Simulation summary

3R-CuO2Sc, (01-15) slab, outermost layer half a plane of Cu, subsurface ScO2 / DFT (r2SCAN) / vertical relaxation of surface copper (negative towards the centre of the slab): -0.85 Å
cubic AsGa, Ce_Ga defect / r²SCAN with HSE06 band edges / zero-phonon line energy E_ZPL for capture of an electron by the defect with charge +1: 1.09 eV / Franck–Condon shift for electron capture at charge +1: 0.25 eV / mean phonon energy ħω for electron capture at q = +1: 15 meV / Huang–Rhys factor S (lower bound, electron capture, q = +1): 16.7 / classical energy barrier to non-radiative electron capture by the defect in charge state +1: 0.73 eV / photoluminescence peak energy for radiative recombination of a conduction-band electron with the defect in charge state +1: 0.84 eV